{"formula": "amorphous In-Ga-Zn oxide (In:Ga:Zn = 3:2:1)", "case": "metal with a share of the trapped electrons at an O vacancy (charge 0)", "xc": "LAK on r²SCAN geometries", "remark": "such values missed their lab check, which had only other elements; a learned potential made the glass; some sites may ionize in a larger cell; some sites aren't minima in HSE06", "absolute value of C_Q(¹¹⁵In), averaged over 9 In-occupied sites [MHz]": 256, "lowest absolute value of C_Q(¹¹⁵In) across 9 sites occupied by indium [MHz]": 142, "maximum magnitude of the ¹¹⁵In quadrupolar coupling constant C_Q over 9 In sites [MHz]": 360, "1σ variation over 9 In sites in the unsigned ¹¹⁵In NMR quadrupolar coupling C_Q [MHz]": 80}
{"formula": "β-phase Si3N4(0001) with surface group densities of 6.0 nm⁻² (NH2) and 6.0 nm⁻² (NH)", "case": "reaction Ru(chd)(CO)3 → Ru(chd)(CO)2* + CO (neutral ligand's displacement; chd = 1,3-cyclohexadiene), 1.50 nm² simulation cell", "xc": "rev-vdW-DF2//r²SCAN+rVV10", "remark": "not checked against measurements; a lower path may exist", "surface reaction barrier from the adsorbed reactant, E_act [eV]": 1.54, "ΔETS with reactants at infinite separation as reference [eV]": 1.03, "reverse activation energy from the adsorbed products [eV]": 0.51, "energetic span δE, max(Ej − Ei) with state j after state i, desorption included [eV]": 1.54}
{"formula": "C2H6O7P2²⁻ in water", "case": "singlet, protonated at alcohol O and phosphoryl O ×2; ligand, in any protonation state: 1-hydroxyethane-1,1-diphosphonate", "xc": "B3LYP-D4/C-PCM with no outer waters", "largest harmonic wavenumber [cm⁻¹]": 3768}
{"formula": "gas-phase reaction Ti(N(CH3)2)2Cl2 → Ti(N(CH3)2)2Cl + Cl", "xc": "r²SCAN+rVV10//PBE0-D3(BJ)", "remark": "not checked against measurements", "molar reaction enthalpy at 298 K [kJ mol⁻¹]": 462.2}
{"formula": "substitutional defect O_S in an unsupported 1T-PtS2 sheet one monolayer thick", "xc": "r²SCAN+rVV10", "remark": "a lower bound, as the guest's own compounds aren't counted; not checked against measurements", "E_f (q = 0, Pt-rich, μ_O from O2 gas) [eV]": -0.50, "E_f (q = 0, S-rich, μ_O from O2 gas) [eV]": 0.05}
{"formula": "gas-phase ion-pair formation e⁻ + Hf(NMe2)3(OEt) → Hf(NMe2)3⁺ + OEt⁻ + e⁻", "xc": "B2GP-PLYP-D3(BJ)//ωB97X-D3(BJ)", "remark": "not checked against measurements", "thermochemical reaction threshold ΔE(0 K) [eV]": 8.92}
{"formula": "rock-salt AlN co-doped with 8.33 at.% Mg and 8.33 at.% Si (cation basis)", "case": "zero pressure, one Al40Mg4Si4N48 SQS", "xc": "HSE06 on r²SCAN+rVV10 geometries", "remark": "the same calculation in r2SCAN+rVV10 missed its lab check", "energy difference from the wurtzite phase, E − E_wurtzite [meV per formula unit]": 283.8}
{"formula": "the gas-phase reaction Mo(CO)5 + cyclo[NHSiH2NHSiH2] → MoH(cyclo[NSiH2NHSiH2])(CO)5", "case": "second reactant: a molecular model of a silazane ring of two Si; surface modeled: silicon nitride", "xc": "transition-state theory with Eckart tunneling on PW6B95-D3(BJ)//ωB97X-D3(BJ)", "remark": "not checked against measurements; a structure keeps a stray imaginary mode", "log10 of the high-pressure-limit rate constant (cm³ molecule⁻¹ s⁻¹) at 100 °C": -27.1, "log10 of the high-pressure-limit rate constant (cm³ molecule⁻¹ s⁻¹) at 200 °C": -24.5, "log10 of the high-pressure-limit rate constant (cm³ molecule⁻¹ s⁻¹) at 300 °C": -22.8, "log10 of the high-pressure-limit rate constant (cm³ molecule⁻¹ s⁻¹) at 400 °C": -21.5}
{"formula": "Cu2Cd Laves phase", "sg": "P63/mmc", "case": "r2SCAN structure", "xc": "r²SCAN with spin–orbit coupling + Boltzmann transport with a constant mean free path", "remark": "not checked against measurements", "transverse Lorentz-force magnetoresistance Δρ/ρ (mean over three axes, B × MFP = 100 T nm) [%]": 4.7, "transverse Lorentz-force magnetoresistance Δρ/ρ (mean over three axes, B × MFP = 1000 T nm) [%]": 76, "longitudinal orbital magnetoresistance Δρ/ρ at Bℓ = 100 T nm, averaged over three axes [%]": 2.4, "longitudinal orbital magnetoresistance Δρ/ρ at Bℓ = 1000 T nm, averaged over three axes [%]": 32}
{"formula": "zinc-blende Ge0.5Si0.5", "sg": "F-43m", "case": "Mg replacing Si (Mg_Si), chemical potentials referenced to the elemental phases", "xc": "rev-vdW-DF2 with HSE06 band edges", "remark": "not checked against measurements", "ΔHf (EF = E_VBM + Eg/2) [eV]": 1.70, "energetically most favorable charge state, Fermi level halfway between VBM and CBM [e]": -2}
{"formula": "beta-Ga2O3", "case": "Be replacing Ga (Be_Ga), tetrahedral Ga site, -1 charge state, free-carrier scattering neglected, defect concentration 1 × 10²⁰ cm⁻³, T = 300 K, RTA", "xc": "r²SCAN + T-matrix and Boltzmann transport", "remark": "this method missed its lab check on dopants that give free carriers; the defect's scattering is probably a little low; the change in the bonds probably reaches beyond the atoms calculated", "vibrational frequency below which modes carry 50% of the phonon heat flux [THz]": 2.2, "MFP at the 50% point of the phonon thermal conductivity accumulation function [nm]": 89}
{"formula": "a-In2O3", "case": "In atom (bonded to 6 O at 2.14 to 2.32 Å), pristine, quenched model 2", "xc": "LAK on r²SCAN geometries", "remark": "such values missed their lab check, which had only other elements; a learned potential made the glass; the sign means little, as η is near 1", "indium-115 quadrupolar coupling C_Q [MHz]": 106}
{"formula": "layer of atomic F on the Si-terminated IrSi(011) surface", "case": "axes b < a < c, 10.2 F atoms/nm²", "xc": "BEEF-vdW on rescaled rev-vdW-DF2 geometries", "remark": "the same calculation in rev-vdW-DF2 missed its lab check on pure metals; metastable, as a structure with another adatom moved lies lower", "mean adsorption energy per F atom (F taken from gaseous HF minus ½ H2, negative if exothermic) [eV]": -0.91}
{"formula": "3C-SiC", "case": "Ni replacing C (Ni_C), charge state +2, off-site Ni (interstitial–vacancy-like), free-carrier scattering neglected, defect concentration 1×10²⁰ cm⁻³", "xc": "PBEsol (partly with r²SCAN force constants) + T-matrix and Boltzmann transport", "remark": "the same calculation in r2SCAN missed its lab check on dopants that give free carriers; the defect's scattering is probably a little low; may not be converged in the phonon mesh; from a small supercell, whose images affect the defect strongly", "κL (300 K, boundary MFP 20 nm) [W/(m·K)]": 26.0, "κL (300 K, boundary MFP 100 nm) [W/(m·K)]": 48.9, "κL (300 K, boundary MFP 1000 nm) [W/(m·K)]": 72.1}
{"formula": "amorphous Al2O3 with 7.2 OH per 100 Å² of surface", "case": "reaction O-[C10H23Si]* + MoCl5 → O-MoCl4* + [C10H23Si]Cl at a full inhibitor layer of (dimethylamino)dimethyl(octyl)silane (bound by SiMe2(nOct)(NMe2) + H* → SiC10H23* + C2H7N; 2.7 per nm²), less one molecule per cell,, 1.11 nm² periodic slab model", "xc": "HSE06-D3(BJ)//r²SCAN+rVV10", "remark": "not checked against measurements; an unconfirmed saddle; energies may be too low, as the slab itself rearranged; one patch of a glass that a learned potential made; the slab has a lower form", "ΔE‡ relative to the separated reactants [eV]": 0.04, "ETS − EIS, with the adsorbed state as initial state (IS) [eV]": 1.04}
{"formula": "wurtzite AlN co-doped with Ca (8.33% of cation sites) and Hf (8.33% of cation sites)", "case": "(0001) film, εxx = εyy = +3%, single SQS cell (Al40Ca4Hf4N48)", "xc": "DFT (PBEsol)", "remark": "the same calculation in r2SCAN+rVV10 missed its lab check", "basal-plane high-frequency permittivity ε∞,11, 3 ∥ c": 5.09, "high-frequency relative permittivity ε∞ along c": 5.38}
{"formula": "an isolated pair of neutral N and Ca atoms", "case": "lowest electronic state found, head-on collision, by centre-of-mass energy", "xc": "scalar-relativistic ωB97M-V", "remark": "not checked against measurements; the basis may hold a barely bound electron too tightly", "internuclear separation at closest approach for E = 300 eV [Å]": 0.545}
{"formula": "hydroxylated hexagonal La2O3(0001) (10.0 OH/nm²)", "case": "Zr atom (in C9H17N2Zr; bonded to 2 N and 5 C, and to 2 O of the surface) of the adsorbed product of the step O-H* + ZrCp(NMe2)3 → O-Zr(C5H5)(NMe2)2* + HNMe2, surface concentration Γ = 0.83 nm⁻²", "xc": "r²SCAN+rVV10", "remark": "one of several forms of this termination; the surface is metastable, as it has a lower form; the product may have lower forms", "vertical distance above the highest heavy atom of the adsorbate-free surface [Å]": 1.6}
{"formula": "reaction Al(EtCp)(CH3)* → Al(CH3)* + (EtCp)* on Al/Ni-terminated NiAl(110)", "xc": "harmonic transition-state theory on r²SCAN+rVV10//rev-vdW-DF2", "remark": "the same calculation in rev-vdW-DF2 missed its lab check on barriers", "log10(kf/s⁻¹) at 200 °C": 9.4, "log10(kf/s⁻¹) at 300 °C": 9.9, "log10(kf/s⁻¹) at 400 °C": 10.2, "log10 of the site-normalized backward rate constant in s⁻¹ at unit coverages, 300 °C": 7.7}
{"formula": "Σ3 (112) symmetric tilt grain boundary about the [1-10] axis in CsCl-type RuAl, with Mn substituting for Al", "case": "number of solute atoms per unit GB area = 1.15 nm⁻²", "xc": "DFT (r2SCAN)", "remark": "the functionals differ on the solute's moment", "Mn impurity moment [μB]": 3.00}
{"formula": "hydrogenated amorphous silicon carbide (a-SiC:H, 42 at.% H, Si40C44H60 cell)", "case": "one CH4 molecule", "xc": "r²SCAN on r²SCAN+rVV10 geometries", "remark": "not checked against measurements; the glass is a bond-switching model; in some cells a lower path may be missing", "permeation energy barrier ΔE_perm (top of the easiest pathway through the glass, with the free gas as zero), median value for 5 cells [eV]": 2.81, "diffusion energy barrier ΔE_diff (top of the easiest pathway through the glass, with the lowest-energy site as zero), median value for 5 cells [eV]": 2.34}
{"formula": "O on S's site beside a vacancy of S in the same plane in free-standing monolayer 2H-MoS2", "xc": "dielectric-dependent range-separated hybrid r²SCAN", "remark": "such values missed their lab check", "transition level ε(+1/0) measured from the VBM [eV]": 0.22, "transition level ε(+1/0) measured down from the CBM [eV]": 2.53, "charge-state transition energy E(+1/0) on the absolute vacuum scale [eV]": -6.44, "transition level ε(0/-1) measured from the VBM [eV]": 2.05, "transition level ε(0/-1) measured down from the CBM [eV]": 0.70, "charge-state transition energy E(0/-1) on the absolute vacuum scale [eV]": -4.61}
{"formula": "amorphous organosilicate dielectric (SiCOH) averaging 0.67 methyl groups per silicon atom (simulated as Si27C18O45H54)", "case": "reaction Si-CH3 + H2S → Si-SH + CH4 of one molecule with one Si-CH3 bond, at one 1.83 Å Si–C linkage selected for a low-energy saddle point, target Si bonded to 3 O and 1 C, leaving C to 3 H and 1 Si, with Si–C–X angles of 111°, 111° and 111°", "xc": "PBE0-D3(BJ) on r²SCAN+rVV10 geometries", "remark": "not checked against measurements; the glass is a bond-switching model", "encounter complex energy relative to the infinitely separated molecule and glass [eV]": -0.21}
{"formula": "a single Ir adatom at a B step (with a triangular microfacet), with Ge in every second site of its edge, of Ir(111)", "xc": "transition-state theory on r²SCAN+rVV10", "remark": "this method missed its lab check on barriers; the adatom is metastable, as it's lower once it enters or rearranges the surface; the program warned about an electronic state; the added element's arrangement is assumed", "k_hop,down per path (T = 25 °C) [s⁻¹]": 6.4, "k_hop,down per path (T = 100 °C) [s⁻¹]": 1300, "k_hop,down per path (T = 250 °C) [s⁻¹]": 580000, "k_hop,down per path (T = 400 °C) [s⁻¹]": 1.7e+07}